At the r2SCAN with spin-orbit coupling level, chalcopyrite LiInSe2 (I-42d) shows an overall share of the valence edge's spins on one axis in r2SCAN of 50 %, a spin splitting at the conduction edge in r2SCAN of 0.000 meV, a linear coefficient of the conduction edge's spin splitting in r2SCAN of 0.02 eV Å, a share of Rashba's pattern in the conduction edge's spins in r2SCAN of 0.00 % and a valley splitting of the valence edge in r2SCAN of 0.000 meV.